Calculated properties

At the r²SCAN+rVV10 level, the reaction Si (adatom) + Ge (top layer) → Si (top layer) + Ge (adatom) (incorporation of an adatom) on clean Ge(001)-(2×1) (2.56 nm² cell) shows a mean length of the Si atom's bonds to the host (as an adatom) of 2.46 Å and a mean length of the Si atom's bonds to the host (in the top layer) of 2.46 Å. At the PBEsol level, non-polar orthorhombic (Pbcn) HfO2 with N on 3.12% of the anion sites and compensating vacancies on 1.56% of the O sites (stress-free, Hf32O61N2 cell) (remark: not checked against measurements) shows a shortest edge of the pseudocubic cell of 4.922 Å, a middle edge of the pseudocubic cell of 5.202 Å and a longest edge of the pseudocubic cell of 5.697 Å. At the HSE06//r²SCAN+rVV10 level, the removal of one surface atom as SiF(g) on 4H-SiC(0001), with one H on each top Si atom, after adsorbing 3.1 HF per nm² (0.98 nm² cell) (remark: not checked against measurements; a rebuilt layer, which a real surface needn't reach; an upper bound; on the hexagonally stacked one of this polytype's two terraces) shows a removal energy (at the easiest site found, with any ligands taken from the surface) of 8.94 eV. At the r²SCAN+rVV10 level, atomic N adsorbed on bare TiN(111), ending in Ti (coverage 1.08 per nm²) (remark: the slab's magnetism is unchecked; the slab's magnetism is probably much exaggerated) shows a net Bader charge on the adsorbate of -1.50 e, a work function change on adsorption of 0.05 eV and a magnitude of the adsorbate's Hirshfeld spin moment of 0.01 μB. At the r²SCAN+rVV10//rev-vdW-DF2 level, the Ni/Si-terminated NiSi(010) surface with an adsorbed CH3C layer (lattice constants b < a < c) (1.16 nm² cell) (remark: not checked against measurements; the surface itself rearranges; at best metastable in rev-vdW-DF2) shows a mean formation energy per adsorbate (9.5 per nm², against CH4(g) and H2(g)) of 2.44 eV. According to HSE06, a-InGaZnO (In:Ga:Zn = 3:2:1) with one O atom replaced by N (at an O site originally bonded to Ga at 1.89 Å, Zn at 1.94 Å, In at 2.18 Å, In at 2.49 Å, Fermi level at the conduction band minimum, against ½N2 and ½O2) (remark: a learned potential made the glass; not checked against measurements, and a related check on crystals missed; one site in one model) has a formation energy (charge +1) of 5.74 eV and a formation energy (charge -1) of 3.84 eV. At the ωB97M-V//r²SCAN+rVV10 level, the reaction hexyne → C6H10* (in which its C bonds to the surface's O; hexyne = 3-hexyne) on hydroxylated m-ZrO2(-111), bridging OH coverage 4.5 nm⁻² (1.33 nm² cell) (remark: not checked against measurements) shows a reaction energy (from the separated reactants to the adsorbed products) of -0.43 eV. At the ωB97M-V//ωB97X-D3(BJ) level, loss of CO⁺ from gaseous Ni(CO)2(NH3)⁺ to leave neutral Ni(CO)(NH3) (remark: not checked against measurements; unsure, as CCSD(T) disagrees; the double hybrid and the other functionals disagree) shows a dissociation energy at 0 K of 8.88 eV. At the PBEsol on r²SCAN geometries level, Mo at the Ta position (Mo_Ta) in tetragonal TiTaN2 (titanium tantalum nitride) (space group I41/amd, No. 141) (an ordered alloy) (remark: not checked against measurements) shows a solution energy (against bulk Mo and bulk Ta) of 1.77 eV. According to harmonic transition-state theory on r²SCAN+rVV10//rev-vdW-DF2, TiCpCl3 dechlorination (TiCpCl3* + AlH(CH3)2* → TiCpCl2* + AlH(CH3)2Cl*) on the Al termination of γ-TiAl(110) (remark: the same calculation in rev-vdW-DF2 missed its lab check on barriers; the energy of spin polarization is rev-vdW-DF2's; DFT didn't follow the whole path; the slab's lower magnetic state isn't used) has a log10 of the forward rate constant in s⁻¹ (200 °C, per site at unit coverages) of 7.2, a log10 of the forward rate constant in s⁻¹ (300 °C, per site at unit coverages) of 7.9 and a log10 of the forward rate constant in s⁻¹ (400 °C, per site at unit coverages) of 8.4. At the harmonic transition-state theory on r²SCAN+rVV10//rev-vdW-DF2 level, the reaction Ti(CH3)Cp2* → TiCp2* + CH3* on Al-terminated Al3Ti(110) (remark: the same calculation in rev-vdW-DF2 missed its lab check on barriers; a bond is so stretched that an adsorbate may be little more than its pieces; only an estimate, as no saddle converged) shows a log10 of the backward rate constant in s⁻¹ (300 °C, per site at unit coverages) of 11.3. At the CCSD(T)//ωB97X-D3(BJ) level, the electron-induced loss of a singly charged iodine cation from gas-phase CuI2 leaving neutral CuI and 2 free electrons (remark: not checked against measurements) shows a thermochemical threshold energy at 0 K of 11.75 eV. At the ωB97M-V//ωB97X-D3(BJ) level, the gas-phase dissociation CHClI2 → CHClI + I (remark: not checked against measurements) shows a bond dissociation energy at 0 K of 1.82 eV. At the transition-state theory on rev-vdW-DF2 on r²SCAN+rVV10 geometries level, one Kr atom on free-standing monolayer h-BN with a ten-atom hole (two fused rings) whose 8 rim atoms each carry one H (the relaxed defect's two sides differ, and one is called the upper) (remark: not checked against measurements; rough, by a factor of ten or more; no tunnelling) shows a log10 of the rate of crossing the barrier through the sheet in s⁻¹ (per opening, from the gas at 1 bar, 25 °C) of 1.3 and a log10 of the rate of crossing the barrier through the sheet in s⁻¹ (per opening, from the gas at 1 bar, 400 °C) of 4.1. According to harmonic transition-state theory on optB88-vdW//rev-vdW-DF2, the reaction tmeda* → CH3N(CH2)CH2CH2N(CH3)CH3* + H* on Al/Co-terminated CoAl(110) (tmeda: tetramethylethylenediamine) (remark: the same calculation in rev-vdW-DF2 missed its lab check on barriers) has a log10 of the forward rate constant in s⁻¹ (200 °C) of 6.2, a log10 of the forward rate constant in s⁻¹ (300 °C) of 7.3, a log10 of the forward rate constant in s⁻¹ (400 °C) of 8.2, a log10 of the backward rate constant in s⁻¹ (300 °C, per site at unit coverages) of 3.0 and a log10 of the reaction probability per collision from the gas (300 °C) of 0.0. According to B2GP-PLYP-D3(BJ)//ωB97X-D3(BJ), the gas-phase dissociative electron attachment e⁻ + Al(OH) → Al⁻ + OH (remark: not checked against measurements) has a thermochemical threshold energy at 0 K of 5.28 eV. According to rev-vdW-DF2//r²SCAN+rVV10, the reaction O-H* + Hf(MeCp)2Me(OMe) → O-Hf(MeCp)2Me* + MeOH (Hf(MeCp)2Me(OMe) = methoxo(methyl)bis(methylcyclopentadienyl)hafnium) on a-MoO3 with 4.1 OH/nm² (Mo native oxide model) (1.46 nm² cell) (remark: not checked against measurements; one patch of a glass that a learned potential made) has a reaction energy (from the separated reactants to the separated products) of -0.93 eV. According to LDA on r²SCAN+rVV10 geometries, a Pca2_1 Hf0.5Zr0.5O2 (001) slab in vacuum (6 cation layers) (polar axis c, Hf and Zr in alternate planes, with 1 H2O taken up on each face per 26 Å² cell, faces named by its polarization as cut) (remark: not checked against measurements) has an energy of the crystal that it was cut from relative to the bulk monoclinic (P21/c) phase of 43.9 meV per cation. According to r²SCAN on HSE06 geometries, Sn at the Ga position adjacent to a Ga monovacancy (Sn_Ga–V_Ga) in monoclinic IGZO (space group P2/m, No. 10) (Ga and Zn ordered in rows, charge -1, spin 1/2, about C1 symmetry, nucleus: O with 1 Ga at 1.88 Å and 1 Zn at 1.99 Å, with the most spin) (remark: this charge is never the stable one; in a test radical the isotropic part was over 25% off the all-electron value) has an isotropic ¹⁷O hyperfine coupling a of -83.5 MHz and an axial ¹⁷O hyperfine coupling b (A∥ = a + 2b) of -102 MHz. According to optB88-vdW//rev-vdW-DF2, CH3N(C)CH3 adsorbed on the Co(0001) surface (remark: the same calculation in rev-vdW-DF2 missed its lab check) has a formation energy (against CH4(g), NH3(g) and H2(g)) of 2.35 eV. At the scalar-relativistic r²SCAN level, the isolated neutral He–B diatomic system (lowest electronic state found, spin-unrestricted) shows a net number of unpaired spins (0.05 Å apart) of 3, a net number of unpaired spins (0.07 Å apart) of 3, a net number of unpaired spins (0.1 Å apart) of 3, a net number of unpaired spins (0.125 Å apart) of 1, a net number of unpaired spins (0.15 Å apart) of 1 and a net number of unpaired spins (0.2 Å apart) of 1. According to r²SCAN ΔSCF on HSE06 geometries, a Si atom (bonded to 4 O at 1.61 to 1.64 Å; 1.2 Å into the amorphous SiO2 from the SiO2/HfO2 interface nearest the channel's lower face) in a stack of La-incorporated HfO2/SiO2 on Si(001) (remark: atoms' shifts narrowly missed their lab check; one small model of the interface; the frozen core made Si's shifts 12% too large in test molecules; includes this model's interface dipole) has a core-level Si 2p binding-energy shift (relative to the mean line inside the Si) of 3.81 eV. At the transition-state theory with Eckart tunneling on r²SCAN-D4//ωB97X-D3(BJ) level, the exchange reaction NbCl5(g) + AlH(CH3)2(g) → NbHCl4(g) + Al(CH3)2Cl(g) (remark: not checked against measurements; in ωB97M-V at 300 °C it's limited by collisions, so only an upper bound; overstated, as the saddle lies below the reactants) shows a log10 of the rate constant in cm³ molecule⁻¹ s⁻¹ (100 °C, high-pressure limit) of -9.5, a log10 of the rate constant in cm³ molecule⁻¹ s⁻¹ (200 °C, high-pressure limit) of -9.4, a log10 of the rate constant in cm³ molecule⁻¹ s⁻¹ (300 °C, high-pressure limit) of -9.4 and a log10 of the rate constant in cm³ molecule⁻¹ s⁻¹ (400 °C, high-pressure limit) of -9.4. According to LDA, antipolar orthorhombic Hf0.5Zr0.5O2 (Pbca) with 6.25 cat.% Gd, 6.25 cat.% Ga and charge-compensating oxygen vacancies (3.12% of O sites) (stress-free, one quasi-random Hf14Zr14Gd2Ga2O62 cell) (remark: not checked against measurements) has an energy relative to the polar Pca21 phase of 2.3 meV per formula unit. According to r²SCAN on r²SCAN+rVV10 geometries, an O atom (bonded to C, and to Hf of the surface; O-C 1.17 Å, O-surface Hf 2.52 Å; one of 2 alike) of intact adsorbed Mo(CO)6 on hydroxylated monoclinic HfO2(-111), with 2.3 terminal OH and 2.3 bridging OH per nm² (coverage 0.76 per nm²) (remark: a bond of the surface opens) has a Bader charge of O (ground state) of -1.24 e, a Bader charge of O (with the core hole, counting its charge) of -0.76 e, an adsorbate's gain of Bader electrons with the core hole (which overstates the charge transfer) of 0.15 and a range of the initial-state O 1s shifts over the like atoms (highest less lowest) of 0.09 eV. At the harmonic transition-state theory on optB88-vdW//rev-vdW-DF2 level, the decomposition step of surface-bound cyclic C(CH2CH3)CH2CH2CH2CHCH to cyclic C(CH2CH3)CH2CH2CHCHCH plus adsorbed H on Ru(10-15) (remark: the same calculation in rev-vdW-DF2 missed its lab check on barriers) shows a log10 of the forward rate constant in s⁻¹ (200 °C) of 10.1, a log10 of the forward rate constant in s⁻¹ (300 °C) of 10.8, a log10 of the forward rate constant in s⁻¹ (400 °C) of 11.2 and a log10 of the backward rate constant in s⁻¹ (300 °C, per site at unit coverages) of 6.4. According to transition-state theory on optB88-vdW//r²SCAN+rVV10, SiCl4 adsorbed on amorphous Si2N2O with 1.7 NH2, 3.4 OH and 3.4 NH per nm² (1.18 nm² cell, gas at 10 Pa) (remark: not checked against measurements; one patch of a glass that a learned potential made; the slab has a lower form) has a log10 of the equilibrium fractional coverage by the intact molecule, ignoring reactions (250 °C) of -7.1. At the RPBE//rev-vdW-DF2 level, orthorhombic dinickel silicide(100) surface (space group Pnma, No. 62) (outer planes as cut: Ni/Ni/Ni/Si at depths of 0.0/0.4/1.1/1.3 Å, axes: 5.0 × 3.7 × 7.0 Å) (remark: not checked against measurements) shows a work function of 4.4 eV. As measured, Ni2Si (Pnma) has a work function of 4.9 eV. At the unimolecular rate theory on PBE0-D3(BJ) level, gaseous CH2CHCHCO (10 Pa in 100 Pa of N2) (remark: the same calculation in ωB97M-V missed its lab check on main-group rates; faster routes may be missing; the fastest channel needs a change of spin, so may be far slower; a species has a lower, rearranged form) shows a log10 of an upper bound on the total one-step unimolecular decomposition rate in s⁻¹ (100 °C) of -22.7, a log10 of an upper bound on the total one-step unimolecular decomposition rate in s⁻¹ (200 °C) of -14.2, a log10 of an upper bound on the total one-step unimolecular decomposition rate in s⁻¹ (300 °C) of -8.8, a log10 of an upper bound on the total one-step unimolecular decomposition rate in s⁻¹ (400 °C) of -5.2 and a temperature at which an upper bound on the total one-step unimolecular decomposition rate reaches 0.01 s⁻¹ of 530 °C. At the ωB97M-V//ωB97X-D3(BJ) level, the gas-phase reaction e + Hf(NH2) → NH2⁺ + Hf + 2e (remark: not checked against measurements; an atom's spin-orbit lowering may be too small) shows a thermochemical threshold energy at 0 K of 15.51 eV. At the scalar-relativistic r²SCAN level, the isolated neutral Ge–Ta diatomic system (lowest electronic state found, head-on collision, by centre-of-mass energy) (remark: not checked against measurements) shows a distance of closest approach (at 300 eV) of 0.887 Å, a distance of closest approach (at 1000 eV) of 0.662 Å and a distance of closest approach (at 3000 eV) of 0.4874 Å. According to r²SCAN molecular dynamics, one impact of a neutral 25 eV Ar atom on Si(100)-(2×1), with one Cl on each dimer atom (incident along the normal, on a line that passes 0.51 Å from Cl 1.9 Å above the top and 0.27 Å from Si at the top, slab at 0 K, depths below the host's highest atom, negative above it) (remark: one trajectory, not a mean) has a gain in potential energy (at 284 fs) of 12.60 eV and a gain in potential energy (at 452 fs) of 11.18 eV.